When an isolated Re⁰–Os⁰ atom pair (ΔE = E_pair − ΣE_atom, lowest electronic state identified) is calculated with scalar-relativistic PBE0 (remark: not checked against measurements), the interatomic potential at 0.45 Å is 7501.1 eV, the interatomic potential at 0.5 Å is 5274.8 eV, the interatomic potential at 0.6 Å is 2658.4 eV, the interatomic potential at 0.7 Å is 1445.8 eV, the interatomic potential at 0.8 Å is 821.1 eV and the interatomic potential at 0.9 Å is 478.2 eV.

When interstitial H in the Mo(111) subsurface (energetically most favourable site 2.15–4.3 Å into the slab, at 1.9 H atoms per square nanometre) is calculated with RPBE on rescaled rev-vdW-DF2 geometries, the reaction energy ΔE for 1/2 H₂(g) → absorbed H (ΔE < 0 exothermic) is 0.59 eV.

When an ordered monolayer of the amine C10H6F17N (R-NH2 → RNH2*, R = 1H,1H,2H,2H-perfluorodecyl) on bare (110)-oriented RuAl surface (3.19 × 10¹⁴ molecules/cm², 2 per cell) is calculated with r2SCAN+rVV10 on rev-vdW-DF2 geometries (remark: this kind of calculation missed its lab check; r2SCAN+rVV10's magnetism here may be an artefact; such changes were mostly too negative), the change in work function after coating (Δφ) is -1.14 eV.

When a single interstitial Ru atom in a-MgAl₂O₄ (defect charge +4, EF at mid-gap, mean over cells (lowest-energy site in each)) is calculated with HSE06 on r2SCAN geometries (remark: not checked against measurements; a learned potential made the glass), the solution energy relative to a free Ru atom is 0.32 eV.

When the Σ83 (735)[11-2] symmetric tilt grain boundary in rock-salt ZrN is calculated with RPBE (remark: not checked against measurements), the grain-boundary energy, γGB is 2.089 J m-2.

We ran r2SCAN+rVV10 on a free-standing (111) film of 5 cation layers cut from cubic (Fm-3m) ZrO2 (with 1 HF taken up on each face per 45 Å² cell) (remark: not checked against measurements; the film left that phase as it relaxed, and what it became depends on the search) and found that its effective CN in cation plane 1, numbered from the surface inward and averaged over both faces is 6.0, its effective CN in cation plane 2, numbered from the surface inward and averaged over both faces is 6.8 and its effective CN in cation plane 3, numbered from the surface inward and averaged over both faces is 6.9.

We ran r2SCAN+rVV10 on r2SCAN geometries on one impact of a neutral 25 eV Ne atom on rearranged form of amorphous Si3N4 with F and NH (incident along the normal, on a line that passes 1.77 Å from H 0.7 Å above the top and 1.30 Å from N at the top, slab at 0 K, at the moment of the greatest force on the projectile) (remark: not checked against measurements; one trajectory, not a mean; a learned potential made the glass) and found that its E_pot relative to the resting slab plus the isolated projectile is 12.78 eV.

When an In atom (with a share of the trapped electrons; neighbours O at 2.06, 2.18 and 2.19 Å; nearest metal In at 2.74 Å; 4.54 Å from the defect) at interstitial H (charge -1; as a hydroxyl; nearest metals Zn at 2.4 Å, Zn at 2.5 Å, Ga at 2.5 Å, In at 2.8 Å and Ga at 3.0 Å) in amorphous mixed oxide of indium, gallium and zinc in the atomic proportions 2:1:3 is calculated with r2SCAN meta-GGA (remark: a learned potential made the glass; metals trap two of the electrons, and in HSE06 such forms are almost never as stable as charge +1; includes a lasting rearrangement of the glass), the additional s electron count in the atom's sphere compared with its defect-free value is 0.12.

When an unsupported 2.98-nm-thick nanosheet with (001) faces, made of TiSi₂ (space group Fddd) (axes a, b, c in increasing length, film of 14 atomic layers with an ordered N adsorbate layer of 5.1 atoms per nm² on top, conduction along [100] at 300 K) is calculated with RPBE on rescaled r2SCAN geometries (remark: not checked against measurements; functionals differ widely on its moments), the ballistic conductance per unit width for a Fermi level shift of -0.2 eV is 23.4 G₀/nm, the ballistic conductance per unit width for a Fermi level shift of -0.1 eV is 21.7 G₀/nm, the ballistic conductance per unit width for a Fermi level shift of +0.1 eV is 19.8 G₀/nm and the ballistic conductance per unit width for a Fermi level shift of +0.2 eV is 19.9 G₀/nm.

We ran HSE06 on r2SCAN geometries on an O atom (bonded to 2 In and 2 Ga; 3.29 Å from the defect) at interstitial H (charge -1; as a hydroxyl; nearest metals Ga at 2.4 Å, In at 2.6 Å, Ga at 2.7 Å, Ga at 2.8 Å and Ga at 3.1 Å) in indium gallium oxide (amorphous, 1 In per 2 Ga) (remark: such values missed their lab check; a learned potential made the glass; metals trap two of the electrons, and in HSE06 such forms are almost never as stable as charge +1; includes a lasting rearrangement of the glass) and found that its ¹⁷O quadrupole coupling constant (C_Q) is -3.52 MHz.

We ran DD-PBE0 on r2SCAN geometries on an extra Ni atom in amorphous Y2O3 (mean over cells' lowest sites) (remark: not checked against measurements; a learned potential made the glass; charge or spin leaves the guest in some cells; an electronic state is unsure) and found that its charge-state transition level (1-/0) referenced to the VBM is 4.98 eV.

When an O atom (bonded to 2 In and 2 Zn; 3.44 Å from the defect) at an O vacancy holding two H (charge +2; as one H on metal and a hydroxyl; the missing O was bonded to 4 In; nearest metals In at 1.9 Å, In at 2.0 Å, In at 2.4 Å, In at 2.6 Å and In at 3.3 Å) in indium zinc oxide (amorphous, 2 In per 1 Zn) is calculated with LAK on r2SCAN geometries (remark: such values missed their lab check; a learned potential made the glass; includes a lasting rearrangement of the glass), the ¹⁷O quadrupole coupling constant (C_Q) is 1.62 MHz.